Calculated properties

Task: estimate the r2SCAN result for Se_C in C (Fd-3m, #227) (q = +1, 1 unpaired spin).
Answer: distance from Se to C (the nearest C) 1.79 Å, stretching force constant between Se and C (the nearest C) 19.1 eV/Å², distance from Se to C (the 2nd to 3rd nearest C) 1.80 Å, stretching force constant between Se and C (the 2nd to 3rd nearest C) 13.2 eV/Å², distance from Se to C (the 4th nearest C) 1.84 Å and stretching force constant between Se and C (the 4th nearest C) 15.0 eV/Å²